Crystal; Symmetry; Case; Method; Remark; Result
reduced-density amorphous InGaZnO₄ (ρ = 5.24 g cm⁻³); -; "H atom (neighbours Ga at 1.57 Å (which has 3 O); nearest O at 2.75 and 2.81 Å) at an O vacancy holding one H (charge 0; as H on metal; the missing O was bonded to 2 Ga and 2 Zn; nearest metals Ga at 1.7 Å, Zn at 2.5 Å, Ga at 2.9 Å, In at 3.3 Å and Zn at 3.5 Å)"; HSE06 on r2SCAN geometries; "a learned potential made the glass; this form is never the stable one in HSE06"; s-projected atomic spin population (PAW sphere) 0.003 electrons
polar Pca2₁ HfO₂ containing Sc on 12.5% of cation sites together with compensating O-site vacancies on 3.12% of O sites; -; (111) layer strained biaxially by -2%, random alloy modelled by a single Hf₂₈Sc₄O₆₂ SQS, no domain walls, long axis as 1 and polarization direction as 3, fluorite taken as the nonpolar reference; DFT-r2SCAN; not checked against measurements; "stiffness coefficient C44 82 GPa; stiffness coefficient C55 64 GPa; stiffness coefficient C66 109 GPa"
gas-phase reaction Ge(NHtBu)4 → Ge(NHtBu)3 + NHtBu; -; -; PBE0-D3(BJ); not checked against measurements; "bond-breaking enthalpy at 298 K 299.8 kJ/mol; reaction entropy at 298 K and 1 bar 209 J/(mol K)"
gas-phase reaction Rh(C5Me5)(cod) → Rh(cod) + C5Me5; -; cod: 1,5-cyclooctadiene; PBE0-D3(BJ); not checked against measurements; "bond-breaking enthalpy at 298 K 373.2 kJ/mol; reaction entropy at 298 K and 1 bar 233 J/(mol K)"
p(2×2) asymmetric-dimer reconstruction of clean Si(100); -; "C atom (bonded to O and Mo; C-O 1.14 Å, C-Mo 2.07 Å; one of 3 alike) of intact adsorbed Mo(CO)6, surface concentration Γ = 0.85 nm⁻²"; r2SCAN ΔSCF on r2SCAN+rVV10 geometries; "not checked against measurements; at best metastable, as a reacted form is lower"; initial-state part of the C 1s shift (relative to C bonded to O and Mo in gaseous hexacarbonylmolybdenum) 0.13 eV
a-TiO₂ with an OH site density of 4.1 sites/nm²; -; reaction MoO2Cl2 → MoO2Cl* + Cl*, 1.46 nm² surface unit cell, gas-phase pressure of 10 Pa; transition-state theory on ωB97M-V//r2SCAN+rVV10; "r2SCAN+rVV10 missed its lab check on sticking probabilities; one patch of a glass that a learned potential made; the product can fall back, so it assumes a further step that takes 1 s; with estimated vibrations"; "log10 of the net rate per site in s⁻¹ at 150 °C, ignoring competing reactions -1.8; log10 of the net rate per site in s⁻¹ at 250 °C, ignoring competing reactions -3.9; log10 of the net rate per site in s⁻¹ at 350 °C, ignoring competing reactions -5.5; log10 of the net rate per site in s⁻¹ at 450 °C, ignoring competing reactions -6.7"
tetragonal CuAl₂; I4/mcm, no. 140; (111) surface plane, outer planes as cut: Al2/Al/Cu2/Al at depths of 0.0/0.6/0.8/1.0 Å, axes: 6.0 × 6.0 × 4.9 Å; rev-vdW-DF2; not checked against measurements; "E_surf (at mid-range chemical potentials) 1.33 J m-2; E_surf (Al-poor limit) 1.34 J m-2; E_surf (Al-rich limit) 1.33 J m-2"
monoclinic ordered Hf₀.₅Zr₀.₅O₂; Pc, no. 7; (Hᵢ + Hᵢ) complex, polar orthorhombic phase, Hf and Zr in alternate (001) planes, charge 0, atom: Hf with 7 O at 2.08 to 2.26 Å and 1 H at 2.43 Å, 2.4 Å from the defect; r2SCAN ΔSCF; "such values missed their lab check, which had only other elements; the frozen core may make Hf's shifts 10 to 20% too large"; "Hf 4f core-level shift (CLS) referenced to the ideal bulk crystal 0.14 eV; initial-state component of the hafnium 4f XPS chemical shift, referenced to the defect-free host 0.17 eV; final-state relaxation contribution to the Hf 4f BE shift from the perfect-lattice value -0.03 eV"
homogeneous gas-phase protolytic reaction between MoO₂I₂ and CH₃OH producing MoO₂(CH₃O)I and HI; -; -; PBE0-D3(BJ)//ωB97X-D3(BJ); the same calculation in ωB97M-V missed its lab check on transition metals' reaction enthalpies; reaction enthalpy ΔH_r (298 K) 11.8 kJ/mol
cubic Ta; Im3̄m, no. 229; Mo_Ta defect; PBEsol + defect scattering theory; spin-orbit coupling would change it; residual resistivity per atomic percent in the dilute limit 0.793 μΩ cm per at.%
CH(CH₃)CH₂CH₂CH₂CH₂ ring adsorbed on Ir(111); -; -; detailed balance with unit sticking on optB88-vdW//rev-vdW-DF2; the same calculation in rev-vdW-DF2 missed its lab check on binding energies; "base-10 logarithm of the desorption rate constant in s⁻¹ at 200 °C 7.4; base-10 logarithm of the desorption rate constant in s⁻¹ at 300 °C 9.1; base-10 logarithm of the desorption rate constant in s⁻¹ at 400 °C 10.2"
orthorhombic Ni₂Si; Pnma, no. 62; V_Si defect; RPBE + dilute-defect thermodynamics; the same calculation in r2SCAN missed its lab check on diffusion in compounds; "effective defect formation energy E_f,eff from the local Arrhenius slope of concentration at 300 °C, stoichiometric compound 0.85 eV; effective formation energy at 300 °C with 0.2 at.% excess Ni 0.31 eV; effective formation energy at 300 °C with 0.2 at.% excess Si 2.44 eV"